First-principles data

Within r2SCAN+rVV10, Bi2La6Ru (space group P-62m) is found to have a Bi 6s electron count per atom (filled states) of 1.6, a centroid of the occupied Bi 6s PDOS (E_F = 0) of -10.85 eV, a Bi 6p electron count per atom (filled states) of 3.6 and a centroid of the occupied Bi 6p PDOS (E_F = 0) of -2.50 eV.